Computed values

The (0 0 1) face of orthorhombic Zn2AuCa (Cmcm) (thickness t = 10.2 Å) was studied in r²SCAN+SOC, where its work function equals 3.89 eV.
Within DFT-PBEsol, the (110) surface of NaBaHgBi (F-43m) (5.7 Å film) is found to have an electron affinity of 2.50 eV.
Within DFT-PBEsol, the (010) surface of PdCo3SiGe3 (Cm) (3.6 Å film) (remark: doubtful: this method may have relaxed the cell to another structure than the given one) is found to have a work function of 4.74 eV.
monoclinic Ga2MnTiY2B (Cm) was studied in r²SCAN+rVV10, where its net moment equals 0.42 μB/atom.
Within BEEF-vdW, As substituting for Si in Hf2PdSi2 (Immm) (1 in 16) is found to have a substitution energy of 0.34 eV.
Within DFT-HSE06, N substituting for Se in Ni3In2Se2 (R-3m) (1 in 8) is found to have a substitution energy of 1.93 eV.
Within DFT-PBEsol, a Fe atom occupying a Nb lattice site (Fe_Nb) in hexagonal niobium(II) sulfide (P-6m2) (with 5.56% iron) is found to have a density of states within about 0.4 eV of the Fermi level of 0.541 states/eV per atom.
Within DFT (LDA), triclinic V5O12 (P1) is found to have a largest spin moment on one atom of 0.736 μB.
BaFeRhAs2 (I-4m2) was studied in mTASK, where its calculated band gap equals 0.00 eV.
rhombohedral HfCr2CaO6 (R3) was studied in PBEsol+DMFT, where its largest lasting moment of a d shell in the paramagnet equals 2.908 μB and its largest instantaneous moment of a d shell equals 3.049 μB.
Within DFT-r2SCAN, the (1 0 1) face of tetragonal Pt3Mg5 (I4/mcm) (thickness t = 4.7 Å) is found to have a surface energy of 1.13 J/m2.
Within MACE-MPA-0 (machine-learned potential), tetragonal YLaSbO2 (I4mm) is found to have an energy of formation of -2.79 eV/atom.